First-principles data

According to r²SCAN, Pt substituting for Ni at the NiGe(101)/Ge(111) interface (areal density 0.9 × 10¹⁴ cm⁻²) (remark: an idealized interface; this method failed its lab check) has an impurity segregation energy (interface minus bulk NiGe) of -0.27 eV and a ΔΦ$_{Bn}$ (doped − undoped) of -0.01 eV.
According to r²SCAN, MoSi$_{2}$(110)/Si(001) interface with Al substituted for Si (areal density 0.56 × 10¹⁴ cm⁻²) (remark: an idealized interface; this method failed its lab check) has an energy of segregation from the silicon interior to the interface of -1.51 eV, an impurity segregation energy (interface minus bulk MoSi$_{2}$) of -0.38 eV and a ΔΦ$_{Bn}$ (doped − undoped) of -0.01 eV.
At the r²SCAN level, Cu as an interstitial at the interface of CoSi2(001) on Si(001), sevenfold (0.84×10¹⁴ per cm²) (remark: another sort of site lies lower; the contact is strongly strained; an idealized interface; this method failed its lab check) shows an energy of segregation from the silicon interior to the interface of -1.82 eV and an impurity segregation energy (interface minus bulk CoSi$_{2}$) of -1.10 eV.
According to r²SCAN, Al in place of Ga or In at the interface of In0.5Ga0.5As on InP(001) (1.43×10¹⁴ per cm²) has an impurity segregation energy (interface minus bulk InP) of -0.03 eV, an impurity segregation energy (interface minus bulk In$_{0.5}$Ga$_{0.5}$As) of -0.16 eV, a dopant energy in bulk In$_{0.5}$Ga$_{0.5}$As relative to bulk InP of 0.14 eV and a shift in band alignment of In$_{0.5}$Ga$_{0.5}$As with respect to InP of 0.01 eV.
At the r²SCAN level, H_i at the TiN(111)/Si(111) interface (areal density 1.95 × 10¹⁴ cm⁻²) (remark: another sort of site lies lower; the contact is strongly strained; an idealized interface; this method failed its lab check) shows an energy of segregation from the silicon interior to the interface of -2.27 eV, an impurity segregation energy (interface minus bulk TiN) of -3.25 eV and a transfer energy from bulk Si to bulk TiN of 0.98 eV.
At the r²SCAN level, Sc substituting for Ni at the NiGe(101)/Ge(111) interface (areal density 1.79 × 10¹⁴ cm⁻²) (remark: another sort of site lies lower; a nearly equal site gives another shift; a lone dopant may differ; an idealized interface; this method failed its lab check) shows an impurity segregation energy (interface minus bulk NiGe) of -1.11 eV.
According to r²SCAN, Y_Ni substitutional defect at the NiSi$_{0.5}$Ge$_{0.5}$(10$\bar{1}$)/Si$_{0.5}$Ge$_{0.5}$(111) heterointerface (areal density 1.88 × 10¹⁴ cm⁻²) (remark: another sort of site lies lower; a lone dopant may differ; an idealized interface; this method failed its lab check) has an impurity segregation energy (interface minus bulk NiSi$_{0.5}$Ge$_{0.5}$) of -2.05 eV and a ΔΦ$_{Bn}$ (doped − undoped) of -0.10 eV.